Calculated properties

[RPBE//rev-vdW-DF2] Ni(cyclo[C(CHCH₃)CHCHCHCH])* → Ni* + cyclo[C(CHCH₃)CHCHCHCH]* on Al-terminated Ni₂Al₃(101̄1) (remark: the surface itself rearranges): reaction barrier measured from the adsorbed reactant = 1.49 eV
[binary-encounter-Bethe (BEB) theory on G0W0 levels//ωB97X-D3(BJ)] gaseous P(NHMe)3, name: tris(methylamino)phosphine (remark: this method missed its lab check): maximum total EI cross section = 21.1 Å²
[HSE06] aluminum nitride (AlN), K_Al defect, total spin moment of 0 μB in the 0 charge state and 1 μB in the -1 charge state (remark: the spin is unsure; may be a broken-symmetry spin state; the carrier changes its orbital on the way; such barriers missed their lab check, and real ones can be far lower): nonradiative hole capture barrier in the Marcus approximation, charge state -1 before capture = 0.25 eV
[CCSD(T)//ωB97X-D3(BJ)] loss of NSi₂H₆ from TiCl₃(NSi₂H₆) to give TiCl₃ in the gas phase (remark: not checked against measurements; some of this molecule's thresholds have a large triples correction): bond dissociation energy (BDE) at 0 K = 4.07 eV
[PBEsol on r2SCAN+rVV10 geometries] freestanding anatase (I41/amd) TiO₂ (101) slab with 6 cation layers, 2×1 surface cell, unpassivated surfaces, 1 Al_Ti and 1 F_O co-doping per 39 Å² supercell, dopants in the first (outermost) cation layer (remark: not checked against measurements): solution energy (taking up corundum and HF and giving off rutile TiO2 and H2O) = -0.409 eV per Al, change in the vacuum level difference across the slab relative to the undoped slab (surface closer to the dopants minus surface farther away) = 0.08 eV
[PBE0-D3(BJ)//ωB97X-D3(BJ)] gas-phase reaction e + Cr(C₆H₆)(CO)₂ → CO⁺ + Cr(C₆H₆)(CO) + 2e (remark: not checked against measurements; a ground state's spin is unsure): thermodynamic threshold energy at 0 K = 15.53 eV
[PBE0-D3(BJ)/SMD//B3LYP-D4] the aqueous cleavage of the Si-O bond of SiH(CH3)2-OSiH3 (a cluster model of a silylated oxide or low-k film) by water (helped by H3PO4), 3 further explicit waters, etchant at 1 mol/L, associative path (remark: this method missed its lab check): Gibbs free energy barrier at 25 °C (largest rise from the reactants or any preceding minimum) = 93.8 kJ/mol, log₁₀(k_TST/s⁻¹) per bond (25 °C, [etchant] = 1 M) = -3.6
[ωB97M-V//ωB97X-D3(BJ)] gas-phase dissociative ionization e⁻ + LaCl2(NEt2) → LaCl2 + NEt2⁺ (rearranged) + 2 e⁻ (remark: not checked against measurements): thermodynamic threshold energy at 0 K = 8.89 eV
[HSE06] ordered Hf₀.₅Zr₀.₅O₂ (space group Pc), W_Hf–Y_Zr pair, polar o-phase, layer-ordered Hf/Zr (alternating (001) planes), q = -1, S = 1 state, quasi-C1 symmetry: total net spin on hafnium atoms = 0.02 electrons, total net spin on oxygen atoms = 0.41 electrons, total net spin on tungsten atoms = 1.51 electrons, total net spin on yttrium atoms = 0.00 electrons, total net spin on zirconium atoms = 0.05 electrons
[one-shot HSE06 on r2SCAN+rVV10 orbitals and geometries] freestanding anatase (I41/amd) TiO₂ (101) slab with 6 cation layers, p(2×1), clean surfaces, 1 Ce on Ti sites per 39 Å², dopants in the top cation layer (remark: the same calculation in r2SCAN+rVV10 missed its lab check): Ce segregation energy relative to the film center, negative when favorable = -0.918 eV per Ce
[RPBE] Ga diffusion along the Σ11 (113)[1-10] symmetric tilt grain boundary in fcc Rh (remark: the same calculation in r2SCAN missed its lab check): energy change on segregation from the lowest-energy site in bulk Rh (negative if energetically favourable) = -0.17 eV
[r2SCAN+rVV10] adsorbate-free Al(111), reaction AlMe3 → AlMe2* + Me* (dissociative adsorption), 1.10 nm² supercell: TS bond length of the Al–C bond that is cleaved = 2.79 Å, lower bound on the imaginary frequency of the transition state = 89 cm-1
[HSE06 ΔSCF on r2SCAN geometries] In-Ga-Zn oxide (amorphous, 1:1:4 metal atomic ratio), Zn atom (neighbours O at 1.98, 1.98 and 1.99 Å; H at 1.59 Å; nearest metal Zn at 2.95 Å; 1.59 Å from the defect) at an O vacancy holding one H (charge -1; as H on metal; the missing O was bonded to 1 Ga and 2 Zn; nearest metals Zn at 1.4 Å, Ga at 1.8 Å, Zn at 2.0 Å, Zn at 3.4 Å and In at 3.6 Å) (remark: not checked against measurements; a learned potential made the glass; it may ionize in a larger cell; metals trap two of the electrons, and in HSE06 such forms are almost never as stable as charge +1; without the cell's charged background, about 0.2 eV higher per unit of positive charge): Zn 2p core-level binding energy shift relative to the Zn average in the defect-free film = -0.57 eV
[r²SCAN] Ge, Al_Ge–Fᵢ pair, at the measured lattice, charge 0, C1 but nearly Cs symmetry, atom: the defect's Al, with 1 F and 3 Ge as neighbours (remark: the cell may be too small): highest single-atom vibrational wavenumber with all other atoms frozen = 428 cm-1, ν̃_E (intermediate-stiffness axis, all other atoms fixed) = 361 cm-1, Einstein wavenumber along the softest principal axis (all other atoms fixed) = 350 cm-1
[r2SCAN molecular dynamics] Si(111):Cl (1 Cl on each outermost Si), recoil ejection of Si from the surface, Si kicked along the outward surface normal, bonded by 4 Si-Si bonds, 2.83 Å beneath the topmost atom, 1.15 nm² supercell, T = 0 K (remark: this method missed its lab check on differences between elements' cohesive energies; it passes close to another atom; from the kinematics of one elastic head-on hit from behind, so not a sputtering threshold): lowest helium ion kinetic energy that can impart the threshold recoil = 31.0 eV, lowest neon ion kinetic energy that can impart the threshold recoil = 13.9 eV, lowest argon ion kinetic energy that can impart the threshold recoil = 14.0 eV, lowest krypton ion kinetic energy that can impart the threshold recoil = 18.0 eV, lowest xenon ion kinetic energy that can impart the threshold recoil = 23.4 eV, electron energy at which the maximum energy transfer T_max equals the threshold recoil energy = 151 keV
[PBEsol ΔSCF on r2SCAN geometries] monoclinic HfO₂, Nb_Hf–S_O pair, charge +1, on the O site with 3 Hf at 2.04 to 2.14 Å, atom: S with 1 Nb at 2.32 Å, 4 Hf at 2.41 to 3.19 Å and 9 O at 2.64 to 2.99 Å, part of the defect (remark: such values missed their lab check, which had only other elements): S 2p BE shift referenced to the sulfur-on-oxygen defect with charge 0 = 0.46 eV
[DD-r2SCAN] cadmium telluride (CdTe), Pb_Cd defect, total spin moment of 0 μB in the +2 charge state and 1 μB in the +1 charge state: ΔQ (+2/+1) = 3.50 amu^½ Å, maximum ionic displacement between the +2 and +1 charge states = 0.12 Å
[HSE06] amorphous indium gallium zinc oxide (In:Ga:Zn = 3:1:1 in atomic ratio) with interstitial oxygen (remark: a learned potential made the glass; not checked against measurements, and a related check on crystals missed): std. dev. of the charge-state transition level ε(0/-2) over sites = 0.21 eV, standard deviation of ε(0/-2) − E_VBM across sites = 0.18 eV
[r²SCAN] Ga₂O₃ in the amorphous state, O atom (bonded to 4 Ga; 2.88 Å from the defect) at interstitial H (charge -1; as a hydroxyl; nearest metals Ga at 2.5 Å, Ga at 2.5 Å, Ga at 2.7 Å, Ga at 2.9 Å and Ga at 3.1 Å) (remark: such values missed their lab check; a learned potential made the glass; metals trap two of the electrons): nuclear quadrupole coupling constant C_Q of ¹⁷O = -1.27 MHz, asymmetry η_Q of the quadrupole coupling tensor = 0.30
[r²SCAN] baddeleyite (ZrO₂), C_O–Mg_Zr pair, charge 0, at a 3-fold site of O, C1 symmetry, atom: the defect's C, with 1 O, 3 Zr and 1 Mg as neighbours: highest single-atom vibrational wavenumber with all other atoms frozen = 974 cm-1, ν̃_E (intermediate-stiffness axis, all other atoms fixed) = 424 cm-1, Einstein wavenumber along the softest principal axis (all other atoms fixed) = 336 cm-1
[DD-PBE0 on HSE06 geometries] indium phosphide (InP), V_In–Hᵢ pair, charge -1, spin 1/2, about Cs symmetry, nucleus: H with 1 P at 1.42 Å, part of the defect, 3.41 Å from the atom with the most spin: ¹H isotropic hyperfine coupling constant = 0.61 MHz, axial component b of the ¹H hyperfine tensor (with A∥ = a + 2b) = 1.78 MHz, net spin within the atom's Voronoi cell = 0.012 electrons
[optB88-vdW//rev-vdW-DF2] the reaction H2O* → OH* + H* on Ru(10-15) precovered with 1.2 dmpd per nm², 1.69 nm² cell, dmpd: 2,4-dimethylpentadienyl (remark: the same calculation in rev-vdW-DF2 missed its lab check on clean surfaces' barriers): reaction barrier measured from the adsorbed reactant = 0.62 eV, activation energy of the reverse reaction from the separately adsorbed products = 1.42 eV
[r2SCAN+rVV10] clean β-Si₃N₄(0001) surface, surface N atom (bonded to 2 Si, and to C of the adsorbate; 0.3 Å below the adsorbate-free surface's top heavy atom) beside reacted CHF3 (split into CHF (on N) and 2 × F (on Si)), surface coverage 0.67 nm⁻² (remark: the surface is metastable, as it has a lower form; other products may be lower): d_min(N–Si) = 1.90 Å, d_max(N–Si) = 2.00 Å, surface–adsorbate N–C bond length = 1.27 Å
[r2SCAN+rVV10] iPrOH adsorbed on GaN(0001), with OH on three in four of the top Ga atoms and H2O on the rest, coverage 0.95 per nm², intact (remark: the slab has an unscreened polarization field; the surface is metastable, as it has a lower form): minimum H···O distance of the O–H···O hydrogen bonds donated by the adsorbate = 1.58 Å, maximum change in O–H bond length upon adsorption = 0.045 Å
[r²SCAN] TiAl₃ intermetallic (space group I4/mmm), D0₂₂, (001)[110] shear, other stress components relaxed (remark: this method missed its lab check; in r2SCAN an instability sets in before the peak): theoretical strength in shear τ_th (first local maximum of the Cauchy stress) = 16.9 GPa, ratio of ideal shear strength to shear modulus = 0.161
[rev-vdW-DF2] bare Ni(111), ordered monolayer of the alkyne C10H18 (R-C≡CH → RCC* + ½ H2, R = octyl), 3.85 molecules per nm², 1 per cell: number of tail bonds in the gauche conformation = 0 per cell, mean molecule–substrate bond count = 5 per molecule, avg. bond length, adsorbate C to substrate Ni = 1.93 Å
[PBEsol] hydroxylated α-cristobalite SiO₂(101) (single silanols, 4.9 OH/nm²), band of the antisymmetric C-H stretch of CH3 bonded to N (the higher in wavenumber of 2 such; 5 modes per cell) at the reacting site before the step O-Mo(NMe2)3* → O-MoH(NMe2)2* + MeN=CH2 (earlier: Mo(NMe2)4 binds at O-H and loses NMe2 as HNMe2), 1.6 nm² surface cell (remark: such values missed their lab check in r2SCAN+rVV10): intensity-weighted band centre (harmonic) = 3033 cm-1
[ωB97M-V/SMD//B3LYP-D4] H₂O₂-induced Si–C bond oxidation in aqueous medium for a cluster mimicking low-k SiOC:H (Si(OSiH₃)(OH)₂-CH₃), 3 extra explicit H2O, [etchant] = 1 M, multistep oxidation pathway (remark: this method missed its lab check; probably too high, as this functional overestimates saddles with a long O-O bond): Gibbs free energy barrier at 25 °C (largest rise from the reactants or any preceding minimum) = 170.5 kJ/mol, log₁₀(k_TST/s⁻¹) per bond (25 °C, [etchant] = 1 M) = -17.1, base-10 logarithm of the second-order rate constant per bond in L/(mol·s) from the Eyring equation at 25 °C and infinite dilution = -17.1
[r²SCAN] tetragonal SrTiO₃ (space group I4/mcm), Co_Ti defect, total spin moment of 4 μB in the -1 charge state and 3 μB in the -2 charge state (remark: the spin is unsure; a lower electronic state was found; depends on the cell's size; may include a distortion of the host itself; such energies were too low in their lab check): vertical optical emission energy, conduction band to defect, charge -1 before capture = 0.17 eV, vertical optical transition energy for electron ionization at q = -2 = 1.66 eV, vertical PL energy, valence band hole captured by the defect at q = -2 = 0.64 eV, vertical valence-band-to-defect transition energy, initial charge -1 = 2.13 eV
[rev-vdW-DF2] breakdown of Hf(CH₃O)(CH₃) already adsorbed on Hf/N-terminated HfN(100) into Hf(CH₃)* and CH₃O*: Hf-O bond length in the transition state (breaking bond) = 3.49 Å, ν‡ (magnitude of the imaginary frequency, fixed slab) = 86 cm-1, Bader charge on the adsorbate in the transition state (net) = -0.65 e, ZPE(TS) − ZPE(reactant state) = -0.05 eV
[HSE06] Sb_Se in free-standing monolayer 1T-SnSe₂ (remark: depends on the cell's size; a lower bound, as the guest's own compounds aren't counted; not checked against measurements): defect formation energy in the neutral charge state, Sn-rich limit, elemental solid Sb reference = 1.02 eV, defect formation energy in the neutral charge state, Se-rich limit, elemental solid Sb reference = 1.62 eV
[r²SCAN] indium gallium zinc oxide (InGaZnO₄) (space group R3m), mode I cleavage on (0001), cation-ordered R3m, cut at an interlayer spacing of 1.96 Å, O termination opposite Ga plus O termination (remark: may depend on the slab's thickness): largest site magnetic moment with the two halves moved rigidly far apart = 0.33 μB